[B3LYP-D4/C-PCM with 12 explicit outer waters] aqueous-phase [In(NH3)6]3+, six-coordinate octahedral, total spin 0: average bond distance between indium and ammine nitrogen = 2.285 angstrom, total number of HBs donated to the outer solvating waters = 7, number of HOH···solute hydrogen bonds from the outer waters = 0.00